Al₂NP [R3m], -2.25% uniaxial strain along [0001], other dimensions held / PET-OMat-S+D3(BJ) (machine-learned potential) / energy relative to the unstrained cell 6.452 meV/atom / uniaxial stress, positive in tension -6.365 GPa
Pb₂InNbO₆ (PIN) [P4/mmm] / GGA-PBE (remark: doubtful) / mean electron effective mass 0.46 electron masses
ThMg2 [Fd-3m] / GGA-PBEsol / Poisson's ratio (Hill average) 0.334 / longitudinal speed of sound in a polycrystal 3.586 km/s / transverse speed of sound in a polycrystal 1.790 km/s / elastic Debye temperature 203.9 K
Y₃ScHg₄ intermetallic [Im3̄m] / DFT-LDA / formation energy -0.62 eV per atom
silver indium iron telluride (AgInFe₂Te₄) [I4̄2m], +1.5% biaxial strain in the (001) plane / GGA-PBEsol / density of states within about 0.2 eV of the Fermi level 0.884 states/eV per atom / largest spin moment on one atom 2.823 μB / energy relative to the unstrained cell 1.680 meV/atom / mean in-plane stress, positive in tension 0.659 GPa
AgInCuSn intermetallic [Pm] / GGA-PBE / volume 21.0 Å³ per atom
CdCl₂ (cadmium(II) chloride), 2D sheet, +3% uniaxial strain in its plane, at right angles to a shortest lattice vector, other dimensions held / GGA-PBE / energy relative to the unstrained cell 2.842 meV/atom / uniaxial stress, positive in tension 0.764 N/m
NiLiOS [R3m], at 8 GPa / GGA-PBE / volume 10.6 Å³ per atom
barium tin lead oxide (Ba₂SnPbO₆) [P4/mmm], -1% biaxial strain in the (100) plane / GGA-PBEsol (remark: doubtful) / density of states within about 0.2 eV of the Fermi level 0.036 states/eV per atom
Zr₃Si₃N₈ [R3], -1.5% biaxial strain in the (0001) plane / HSE06@PBE / calculated smallest direct gap 3.933 eV
vanadium manganese oxide (VMn₃O₈) [Pmmm], +0.5% biaxial strain in the (010) plane / GGA-PBE / lattice constant a 2.876 Å / lattice constant b 6.302 Å / lattice constant c 6.385 Å / density 4.933 g/cm³ / mean distance to the nearest neighbour 1.902 Å / shortest distance from O to its first shell of neighbours 1.894 Å
Hf4P2TeSe3Cl2, sheet / GGA-PBE (remark: doubtful) / electron affinity 4.82 eV